Computed values

At the r2SCAN+rVV10 level, Ce2Y4Zr3O14Cl2F2 in P-3m1 shows an energy of formation of -3.77 eV per atom.

According to DFT-r2SCAN, Sc2InN in P63/mmc has an energy of formation of -1.33 eV per atom.

According to DFT-r2SCAN, cubic Sc₆Pd₇Al₁₆ in Fm-3m has an energy of formation of -0.77 eV per atom.

According to DFT-r2SCAN, hexagonal Zr₄O in P6₃/mmc has an energy of formation of -1.14 eV per atom.